Li2SrSe2 (lithium strontium selenide) [P-3m1], (11-20)-oriented surface, 8.6 Å thick layer / SG4 / electron affinity χ 1.91 eV
GaAl2B2N5 [Imm2], (010) surface, 14.3 Å film / HSE06 / electron affinity χ 1.64 eV
CdBr2 (cadmium bromide) [R-3m], two-dimensional crystal, 3-layer-thick film / HSE12s / electron affinity χ 3.86 eV
PbHfO3 (lead hafnium oxide) [R-3], (10-11)-oriented surface, 13.9 Å thick layer / BLYP / electron affinity χ 2.44 eV
Gd2Si2O7(010) surface [P21/c], 5.5 Å thick layer / HISS / electron affinity χ 1.67 eV
GaAl4P4As(010) surface [Cm], 7.8 Å thick layer / r²SCAN+D4 / electron affinity χ 4.22 eV
InGeI3 [Cmcm], (110) surface, 8.3 Å film / r2SCAN / electron affinity χ 3.55 eV
Cs2Se (cesium selenide), (010)-oriented film, around 10 angstroms thick, outermost cesium swapped out for potassium / r2SCAN / electron affinity χ 1.14 eV
Rb2AuCuTe2 (rubidium gold copper telluride), (100)-oriented film, ca. 8 Å thick, in the ordered crystal's own setting, outermost Rb sites occupied by K / r2SCAN / electron affinity χ 2.16 eV
monoclinic MnGeO3(001) surface, 10.3 Å thick layer / r2SCAN (remark: not the ground state) / electron affinity χ 4.20 eV
Na2HfI6 [R-3], sheet, 2 layers / HSE06+D3 / electron affinity χ 3.78 eV
SrO3 [Aea2], (100) surface, 11.7 Å film / sX-LDA / electron affinity χ 1.10 eV
Lu2MoO6 (lutetium molybdenum oxide) [I-42m], (101)-oriented surface, 11.6 Å thick layer / PBEsol / electron affinity χ 3.33 eV
Sr6SeTe5(010) surface [C2/m], 20.8 Å thick layer / HSE12s / electron affinity χ 2.57 eV
RaRhF6 (radium rhodium fluoride) [R-3m], (11-20)-oriented surface, 3.8 Å thick layer / HSE06 / electron affinity χ 5.93 eV
BaTlSb [P63mc], (10-10) surface, 8.4 Å film / WC / electron affinity χ 2.33 eV
RbLi2AcBi2 [P-3m1], (11-20) surface, 9.8 Å film / BEEF-vdW / electron affinity χ 3.02 eV
SrBi2O6 [P-31m], (11-20) surface, 8.4 Å film / optB88-vdW / electron affinity χ 6.47 eV
InSiTe3, sheet / PBEsol / electron affinity χ 4.36 eV
LaCuS2 (lanthanum copper sulfide) [P3m1], (11-20)-oriented surface, 10.1 Å thick layer / HSE06 / electron affinity χ 2.21 eV
K6O2Se(11-20) surface [P-31m], 13.8 Å thick layer / HSE06 / electron affinity χ 0.97 eV
InCrO3 (indium chromium oxide) [R-3], (0001)-oriented surface, 9.4 Å thick layer / HSE06 / electron affinity χ 2.79 eV
ordered PtS1.5Se0.5, point defect Te_S (site 1 of 3) in a sheet, with 16.7% tellurium / HLE17 (remark: doubtful) / electron affinity χ 5.45 eV
LaBiO4 (lanthanum bismuth oxide) [C2/c], (001)-oriented surface, 4.1 Å thick layer / HSE12 / electron affinity χ 4.08 eV